| compound | symmetry | system | measured | theory | remark | result |
|---|---|---|---|---|---|---|
| zinc-blende GaAs | F-43m | Cd on Ga's site | GaAs (F-43m): defect level above the valence band 34.5 meV (for Cd, acceptor, from 20 K and 80 K spectra, photoluminescence lineshape fit); GaAs (zincblende, F-43m): defect level above the valence band 0.035 eV (for Cd, acceptor) | hybrid DFT (HSE06) | spin-orbit coupling matters here, and is left out; may be too deep; not checked against measurements | (0/−1) level relative to the valence band maximum 0.22 eV; (0/−1) level's depth below the conduction band minimum 1.13 eV |
| Si-I | - | Au(Si)–F(i) center, net spin 0 μB at charge +2 and 1 μB at charge +1 | - | HISS | it has rearranged away from the named sites; this method missed its lab check | (+2/+1) level relative to the valence band maximum 0.23 eV; (+2/+1) level's depth below the conduction band minimum 1.19 eV |
| Au substituting for N in free-standing single-layer h-BN | - | - | - | rev-vdW-DF2 | such values missed their lab check | (+2/+1) level relative to the valence band maximum -1.49 eV; CTL (+2/+1) w.r.t. vacuum -7.46 eV; (+1/0) level relative to the valence band maximum 0.69 eV; CTL (+1/0) w.r.t. vacuum -5.28 eV |
| bixbyite In2O3 | - | Br(O) center, in its lowest form at each charge | - | DFT (r2SCAN) | one charge would lose its carrier to a band; not checked against measurements | (+2/+1) level relative to the valence band maximum -0.23 eV; ∂(ε(+2/+1) − E_VBM)/∂P -8 meV/GPa; d(E_C − E_T)/dp, +2/+1 level 41 meV/GPa |
| rutile TiO2 | P42/mnm | interstitial Ru | - | DD-RSH-CAM | a lower state may be missing; less sure for a partly filled d or f shell; an unsure finite-size correction; this method missed its lab check | (+6/+5) level relative to the valence band maximum 0.65 eV; (+6/+5) level's depth below the conduction band minimum 3.43 eV |
| ferroelectric orthorhombic HfO2 | - | Al(Hf) center | - | DD-RSH-CAM | this method missed its lab check | (+1/−1) level relative to the valence band maximum 2.05 eV; (+1/−1) level's depth below the conduction band minimum 5.05 eV |
| N on O's site in amorphous InGaZnO4 (cooled at 3 K/ps) | - | at an O site originally bonded to Ga at 1.85 Å, Zn at 1.97 Å, Zn at 2.14 Å, In at 2.21 Å | - | hybrid DFT (HSE06) | a learned potential made the glass; not checked against measurements, and a related check on crystals missed; one site in one model; includes a lasting rearrangement of the glass | (+1/−1) level relative to the valence band maximum 1.47 eV |
| ordered Hf0.5Zr0.5O2 | P21, No. 4 | C(i) center, an ordered alloy | - | DD-RSH-CAM | a lower state may be missing; this method missed its lab check | (+4/+2) level relative to the valence band maximum 3.54 eV; (+4/+2) level's depth below the conduction band minimum 3.20 eV |
| cristobalite-like GeSe2 | I-42d, No. 122 | O(i) center | - | DD-RSH-CAM | a lower state may be missing; the guest may have taken a host atom's site; this method missed its lab check | (+2/0) level relative to the valence band maximum 0.58 eV; (+2/0) level's depth below the conduction band minimum 2.30 eV; (0/−2) level relative to the valence band maximum 2.28 eV; (0/−2) level's depth below the conduction band minimum 0.60 eV |
| zinc-blende GaP | F-43m, No. 216 | F(P) center | - | hybrid DFT (HSE06) | - | (+2/0) level relative to the valence band maximum 0.80 eV; (+2/0) level's depth below the conduction band minimum 1.46 eV |
| C | Fd-3m, No. 227 | Ca(C) center | - | DD-RSH-CAM | not converged with the cell's size | (−1/−2) level relative to the valence band maximum 4.06 eV; (−1/−2) level's depth below the conduction band minimum 1.50 eV |
| wurtzite ZnO | - | Pd(i) center | - | hybrid DFT (HSE06) | a lower state may be missing; less sure for a partly filled d or f shell; the host's gap may be too narrow; this method missed its lab check | (+2/+1) level relative to the valence band maximum 0.88 eV; (+2/+1) level's depth below the conduction band minimum 1.66 eV; (+1/0) level relative to the valence band maximum 1.73 eV; (+1/0) level's depth below the conduction band minimum 0.81 eV |
| alpha-quartz SiO2 | P3221, No. 154 | Zn(i) center | - | r²SCAN with HSE06 band edges | a lower state may be missing; a charge may not be stable; the host's gap may be too narrow; the carriers probably lie mostly on the host's atoms | (+1/0) level relative to the valence band maximum 4.70 eV; (+1/0) level's depth below the conduction band minimum 3.09 eV |
| vanadium on Mo's site beside a vacancy of Te in free-standing monolayer 2H-MoTe2 | - | - | - | r²SCAN+rVV10 + SOC | such values missed their lab check | (−1/−2) level relative to the valence band maximum 1.29 eV; (−1/−2) level's depth below the conduction band minimum -0.25 eV; CTL (-1/-2) w.r.t. vacuum -3.65 eV |
| Zr on W's site beside O on Se's site in free-standing monolayer 2H-WSe2 | - | - | - | hybrid DFT (HSE06) | depends on the cell's size; such values missed their lab check | (+1/0) level relative to the valence band maximum -0.15 eV; (+1/0) level's depth below the conduction band minimum 2.23 eV; CTL (+1/0) w.r.t. vacuum -5.63 eV |
| V_Ga in free-standing monolayer GaSe | - | - | - | r²SCAN+rVV10 | such values missed their lab check | (+1/0) level relative to the valence band maximum 0.21 eV; (+1/0) level's depth below the conduction band minimum 2.38 eV; CTL (+1/0) w.r.t. vacuum -5.87 eV; (0/−1) level relative to the valence band maximum 0.69 eV; (0/−1) level's depth below the conduction band minimum 1.90 eV; CTL (0/-1) w.r.t. vacuum -5.39 eV |